Calculated properties

| Crystal | Symmetry | Case | Theory | Remark | Result |
|---|---|---|---|---|---|
| rhombohedral CaSb2Te4 | R-3m | mobile holes (h⁺) | r2SCAN with spin–orbit coupling | The undoped crystal's own electrons and holes change the coefficient by 10 μV/K or more up to 10¹⁸ per cm³ at 600 K and up to 10¹⁹ at 900 K, and the second set's often at heavier doping and lower temperature too. Those values, of which some even have their sign reversed, hang on the gap, and on giving electrons and holes the same relaxation time. r2SCAN usually makes a gap too narrow. HSE06 gives these bands a gap of 0.53 eV | highest power factor over relaxation time (with a coefficient of at least 100 microvolt per K, 900 K) 13 ×10¹⁰ W/(m K² s) |
| 57R-SiC | R3m | CB electrons | r2SCAN with spin–orbit coupling | - | highest power factor over relaxation time (600 K) 28 ×10¹⁰ W/(m K² s); highest power factor over relaxation time (900 K) 52 ×10¹⁰ W/(m K² s) |
| monoclinic Rb3TlO3 | P21/c | mobile holes (h⁺) | r2SCAN with spin–orbit coupling | The holes are so heavy that they may hop rather than move in bands, which the calculation assumes | highest power factor over relaxation time (300 K) 1.9 ×10¹⁰ W/(m K² s); highest power factor over relaxation time (600 K) 2.0 ×10¹⁰ W/(m K² s); highest power factor over relaxation time (900 K) 2.0 ×10¹⁰ W/(m K² s) |
| CaSn4Se5 | Immm | electrons | r2SCAN with spin–orbit coupling | The undoped crystal's own electrons and holes change the coefficient by 10 μV/K or more up to 10¹⁸ per cm³ at 300 K, up to 10¹⁹ at 600 K and up to 10²⁰ at 900 K, and the second set's often at heavier doping and lower temperature too. Those values, of which some even have their sign reversed, hang on the gap, and on giving electrons and holes the same relaxation time. r2SCAN usually makes a gap too narrow. HSE06 gives these bands a gap of 0.23 eV | highest power factor over relaxation time (with a coefficient of at least 100 microvolt per K, 300 K) 7.9 ×10¹⁰ W/(m K² s); highest power factor over relaxation time (with a coefficient of at least 100 microvolt per K, 900 K) 50 ×10¹⁰ W/(m K² s) |
| monoclinic Ca11Al14O32 | C2 | mobile holes (h⁺) | HSE06 with spin–orbit coupling | The holes are so heavy that they may hop rather than move in bands, which the calculation assumes | highest power factor over relaxation time (900 K) 0.20 ×10¹⁰ W/(m K² s) |
| monoclinic (NH4)2SrFe(CN)6 | P21/c | CB electrons | r2SCAN with spin–orbit coupling | The electrons are so heavy that they may hop rather than move in bands, which the calculation assumes | highest power factor over relaxation time (300 K) 7.2 ×10¹⁰ W/(m K² s); highest power factor over relaxation time (600 K) 7.7 ×10¹⁰ W/(m K² s); highest power factor over relaxation time (900 K) 8.0 ×10¹⁰ W/(m K² s) |
| Ba4SbPO | I4mm | electrons | r2SCAN with spin–orbit coupling | The undoped crystal's own electrons and holes change the coefficient by 10 μV/K or more up to 10¹⁸ per cm³ at 900 K, and the second set's often at heavier doping and lower temperature too. Those values hang on the gap, and on giving electrons and holes the same relaxation time. r2SCAN usually makes a gap too narrow. HSE06 gives these bands a gap of 1.07 eV | highest power factor over relaxation time (600 K) 8.9 ×10¹⁰ W/(m K² s); highest power factor over relaxation time (900 K) 18 ×10¹⁰ W/(m K² s) |
| rucklidgeite (PbBi2Te4) | R-3m | holes | r2SCAN with spin–orbit coupling | The undoped crystal's own electrons and holes change the coefficient by 10 μV/K or more up to 10¹⁹ per cm³ at 300 K, up to 10²⁰ at 600 K and up to 10²⁰ at 900 K, and the second set's often at heavier doping and lower temperature too. Those values hang on the gap, and on giving electrons and holes the same relaxation time. r2SCAN usually makes a gap too narrow. HSE06 gives these bands a gap of 0.11 eV | highest power factor over relaxation time (900 K) 83 ×10¹⁰ W/(m K² s) |